Simulation summary

Within B3LYP-D4/C-PCM with no outer waters, aqueous [Ru(C2H4NO2)2(H2O)2] (octahedral, singlet, ligand bound by 2 amine N and 2 carboxyl O; ligand, in any protonation state: glycinate) is found to have a r$_{min}$(Ru–N_amine) of 2.085 angstrom, a longest Ru–N_amine bond length of 2.118 angstrom, a shortest Ru–ligand bond distance among the carboxyl O donors of 2.086 angstrom, a max r(Ru–O) for bound carboxyl O of 2.128 angstrom, a d$_{min}$(Ru–OH2) of 2.180 angstrom and a largest Ru–O$_{w}$ bond distance of 2.209 angstrom.